| Crystal | Space group | System | Method | Remark | Result |
|---|---|---|---|---|---|
| decomposition of chemisorbed or physisorbed CH$_{3}$O to surface-bound HCHO and H on Al/Ni-terminated NiAl(110) | - | - | rev-vdW-DF2 | this method missed its lab check | activation barrier from the adsorbed reactant 1.23 eV |
| reactant complex of the gas-phase reaction MoH2Cp2 + Si(OH)(NH2)3 → MoH(OSi(NH2)3)Cp2 + H2 | - | singlet; second reactant: a molecular model of a silanol on nitride; surface modeled: silicon nitride | ωB97X-D3(BJ) | - | Mo-H distance (bond that the reaction breaks) 1.68 Å; Mo-H Mayer bond order (bond that the reaction breaks) 0.82; H-O distance (bond that the reaction breaks) 0.97 Å; H-O Mayer bond order (bond that the reaction breaks) 0.87; Mo-O distance (bond that the reaction forms) 3.67 Å; Mo-O Mayer bond order (bond that the reaction forms) 0.00 |
| gas-phase dissociation SiMe2(NMe2)2 → SiMe(NMe2)2 + CH3 | - | - | PBE0-D3(BJ)//ωB97X-D3(BJ) | not checked against measurements | bond dissociation energy at 0 K 3.77 eV |
| gas-phase dissociation GeMeBr⁺ → GeMe + Br⁺ | - | - | ωB97M-V//ωB97X-D3(BJ) | not checked against measurements | dissociation energy at 0 K 6.55 eV |
| cubic Al (aluminum) | Fm-3m | Rh_Al at the unstable stacking fault along the 1/6[11-2] slip path on (111) | RPBE on r2SCAN geometries | not checked against measurements | segregation energy (on the site nearest the fault plane, negative if bound) 0.060 eV; segregation energy (on the lowest site near the fault, negative if bound) -0.047 eV |
| gaseous TiFCl3 | - | name: trichlorofluorotitanium | PBE0-D3(BJ)//ωB97X-D3(BJ) | not checked against measurements | adiabatic ionization energy 11.29 eV; vertical electron affinity 2.05 eV; adiabatic electron affinity 2.65 eV; anion vertical detachment energy 3.18 eV |
| hexagonal Rh$_{6}$Sn$_{5}$B$_{2}$ | P-62m | crystal structure from r2SCAN | hybrid DFT (HSE06) | - | product ρλ of resistivity and mean free path (constant mean free path, along a) 24.9 ×10⁻¹⁶ Ω m²; product ρλ of resistivity and mean free path (constant mean free path, along c) 21.0 ×10⁻¹⁶ Ω m²; product ρλ of resistivity and mean free path (constant mean free path, from the conductivity's mean over directions) 23.5 ×10⁻¹⁶ Ω m² |
| decomposition of adsorbed HCl to Cl and H adatoms on Si-terminated tetragonal-phase MoSi$_{2}$(112) already carrying 14.5 O adatoms per square nanometer | - | 1.24 nm² surface supercell | r2SCAN+rVV10//rev-vdW-DF2 | not checked against measurements; the surface itself rearranges; the layer rearranges into a higher form than its reference, and a lower one may exist; the layer has a lower arrangement that the search missed; may include a further rebuilding of the surface | reaction energy (each species adsorbed separately) -1.56 eV |
| bare Ru(0001) | - | C atom (in C8H20N2Si; bonded to 3 H and C; C-C 1.52 Å; one of 3 alike) of reacted SiH2(NHtBu)2 (split into C8H21N2Si (on Ru) and H (on Ru)), coverage 0.63 per nm² | r2SCAN+rVV10 | other products may be lower | shortest bond length C-H 1.09 Å; longest bond length C-H 1.10 Å; height above the adsorbate-free surface's top heavy atom 3.3 Å |
| beta-silicon nitride | - | substitutional oxygen on the nitrogen site, N site in a shell of 3 Si, mean radius 1.73 Å, charge states 0 and -1 with net moments of 1 μB and 0 μB respectively | hybrid DFT (HSE06) | one charge is never the lowest (negative U) | mass-weighted displacement ΔQ between the charge states (0/-1) 1.99 amu^½ Å; largest displacement of an atom between the charge states (0/-1) 0.34 Å |
| SiCl on Si-precovered Rh(211) (23.4 Si/nm²) | - | 1.07 nm² surface supercell | RPBE//rev-vdW-DF2 | the same calculation in rev-vdW-DF2 missed its lab check on clean surfaces; the surface itself rearranges; the layer rearranges into a lower form than its reference; an adsorbed state may be short-lived | formation energy (against SiH4(g), HCl(g) and H2(g)) 2.29 eV; change in adsorption energy from the clean surface (positive if weaker) 5.27 eV |
| 0°-aligned BN/BN bilayer (bottom layer Ab, top layer Bc) | - | biaxial strain ε = -1%, site order: bottom to top, uppercase = anion | rev-vdW-DF2 | not checked against measurements; sensitive to the choice of valence shells | interlayer spacing between the facing atomic planes 3.282 Å |
| amorphous 10:1:1 indium-gallium-zinc oxide | - | O atom (bonded to 2 In and 1 Ga; 2.13 Å from the defect) at interstitial H (charge +1; as a hydroxyl; nearest metals In at 2.5 Å, In at 2.6 Å, Zn at 2.8 Å, In at 3.1 Å and Ga at 3.3 Å) | HSE06 on r2SCAN geometries | such values missed their lab check; a learned potential made the glass | quadrupole coupling C_Q of ¹⁷O 3.41 MHz |
| gas-phase dissociative ionization e⁻ + Rh(acac)(C4H6) → Rh(C4H6)⁺ + acac + 2 e⁻ | - | acac: acetylacetonato, ligand: butadiene | r2SCAN-D4//ωB97X-D3(BJ) | not checked against measurements | thermochemical threshold energy at 0 K 10.72 eV |
| O-deficient orthorhombic Pca2_1 ZrO$_{2}$ with uncompensated vacancies on 1.56% of the O sites | - | Zr$_{32}$O$_{63}$ cell, film with (111) orientation at 0% equibiaxial strain | DFT-PBEsol | not checked against measurements | lattice constant a 5.252 Å; lattice constant b 5.052 Å; lattice constant c 5.062 Å |
| bare Si(001)-2×1 | - | band of the Si-Si stretch of SiH2 bonded to two Si (mixed with the motion of the slab's own bonds; the higher in wavenumber of 2 such; one mode per cell) at the reacting site after the step SiH2(g) → SiH2* (at the two atoms of one dimer (bare Si and bare Si)), 2.4 nm² supercell | DFT-PBEsol | the product may have lower forms | mean length of the stretching bonds 2.328 Å |
| Cu2O(100) with 5.6 bridging OH per nm² (a model of copper's native oxide) | - | reaction O-H* + MoCp2H2 → O-MoH2(C5H5)* + CpH (with that O pulled off the surface; MoCp2H2 = bis(cyclopentadienyl)dihydridomolybdenum), 1.43 nm² cell | rev-vdW-DF2//r2SCAN+rVV10 | not checked against measurements; other bonds change too | reaction energy (from the separated reactants to the adsorbed products) 0.18 eV; reaction energy (from the separated reactants to the separated products) 0.20 eV; desorption energy of the gaseous product 0.02 eV |
| BuSH adsorbed on bare C54-TiSi2(001) | - | associative (non-dissociative) adsorption at 0.64 nm⁻² | r2SCAN+rVV10 | the thin slab distorts; the surface is metastable, as it has a lower form | net Bader charge on the adsorbate -0.08 e; work function change on adsorption -0.63 eV |
| CO on the bare cobalt (0001) surface | - | associative (non-dissociative) adsorption at 1.19 nm⁻² | r2SCAN+rVV10 | - | deformation energy of the surface 0.08 eV; deformation energy of the adsorbate 0.15 eV; interaction energy of the deformed adsorbate and surface -2.09 eV; nonlocal dispersion term of the adsorption energy -0.17 eV; zero-point energy change on adsorption 0.04 eV; highest harmonic wavenumber of the adsorbate 1802 cm-1 |
| amorphous Al2O3 | - | one N2 molecule, at one cell's lowest site, centred 2.35 Å from the nearest atom of the undisturbed glass, closest contact N to Al 2.20 Å, at rest | r2SCAN+rVV10 | a learned potential made the glass; for the intact gas, which may also react with the glass | harmonic wavenumber of the guest with the glass held still (highest mode) 2470 cm-1; harmonic wavenumber of the guest with the glass held still (2nd highest mode) 380 cm-1; harmonic wavenumber of the guest with the glass held still (3rd highest mode) 260 cm-1; harmonic wavenumber of the guest with the glass held still (4th highest mode) 230 cm-1; harmonic wavenumber of the guest with the glass held still (5th highest mode) 220 cm-1; harmonic wavenumber of the guest with the glass held still (6th highest mode) 170 cm-1 |
| one F atom replacing one O atom in amorphous In-Ga-Zn oxide (In:Ga:Zn atomic ratio 1:2:1) | - | O site with d(O–Ga) = 1.84 Å, d(O–Zn) = 1.92 Å, d(O–In) = 2.10 Å in the defect-free cell | HSE06 (relaxed in HSE06) | a learned potential made the glass; not checked against measurements; one site in one model | transition level below conduction band (+1/-1) -0.41 eV |
| amorphous 2:1:2 indium-gallium-zinc oxide | - | Ga atom (neighbours O at 1.82, 1.86, 1.94 and 2.20 Å; nearest metal Zn at 2.92 Å; 1.7 Å from the defect) at an O vacancy (charge +1; the missing O was bonded to 1 In and 2 Ga; nearest metals Ga at 1.7 Å, Ga at 1.9 Å, In at 2.6 Å, Ga at 3.1 Å and Zn at 3.4 Å) | HSE06 on r2SCAN geometries | a learned potential made the glass; this form is never the stable one in HSE06 | net s spin on the atom (in its PAW sphere) 0.046 electrons; net p spin on the atom (in its PAW sphere) 0.064 electrons; net d spin on the atom (in its PAW sphere) 0.011 electrons |
| monoclinic hafnium dioxide | - | oxygen vacancy, O site in a shell of 4 Hf, mean radius 2.20 Å, charge states -1 and -2 with net moments of 1 μB and 2 μB respectively | DFT (r2SCAN) | the spin is unsure; one charge would lose its carrier to a band | mass-weighted displacement ΔQ between the charge states (-1/-2) 1.97 amu^½ Å; largest displacement of an atom between the charge states (-1/-2) 0.14 Å |
| gaseous RuCp(CO) | - | name: carbonyl(cyclopentadienyl)ruthenium | binary-encounter-Bethe (BEB) theory on Hartree-Fock orbitals with an ωB97M-V threshold | not checked against measurements; Hartree-Fock's electronic state may differ from DFT's | electron-impact ionization rate coefficient (Maxwellian electrons, kT = 2 eV) 1e-15 m³/s; electron-impact ionization rate coefficient (Maxwellian electrons, kT = 3 eV) 5.8e-15 m³/s; electron-impact ionization rate coefficient (Maxwellian electrons, kT = 5 eV) 3e-14 m³/s; electron-impact ionization rate coefficient (Maxwellian electrons, kT = 10 eV) 1.4e-13 m³/s |